- O vacancy with added F near the interface of SiO$_{2}$ on the polar faces of Al$_{0.25}$Ga$_{0.75}$N, 1.0 Å into amorphous SiO$_{2}$ from interface 1 (metal-polar Al$_{0.25}$Ga$_{0.75}$N(0001)/SiO$_{2}$): hybrid DFT (HSE06) (remark: one site in one model; this method missed its lab check) +1/-1 CTL relative to the Al$_{0.25}$Ga$_{0.75}$N VBM 3.52 eV